Si(110) with a single hydrogen atom chemisorbed on each first-layer silicon atom, etch step H2O2(g) → H2O (near the surface, with no covalent bond to it) + O (on the site's own Si and its neighbour Si), with the surface's Si-Si (the named bond) parted (the first reaction of H2O2 near the Si-Si chain bond of (*Si)(*SiH)SiF2; once the site has reacted with 1 HF), computational cell spanning 1.25 nm² in the surface plane
functional: transition-state theory on rev-vdW-DF2//r²SCAN+rVV10
remark: r2SCAN+rVV10 missed its lab check on barriers; another bond may react more easily
log10 of the rate of crossing the barrier in s⁻¹ (from the gas at 1 Torr, per free site, 25 °C): 2.9
log10 of the rate of crossing the barrier in s⁻¹ (from the gas at 1 Torr, per free site, 250 °C): 2.3
log10 of the rate of crossing the barrier in s⁻¹ (from the gas at 1 Torr, per free site, 600 °C): 2.3
log10 of the rate constant of crossing the barrier in s⁻¹ (from the adsorbed state, 25 °C): 8.5
log10 of the rate constant of crossing the barrier in s⁻¹ (from the adsorbed state, 250 °C): 9.8
log10 of the rate constant of crossing the barrier in s⁻¹ (from the adsorbed state, 600 °C): 10.4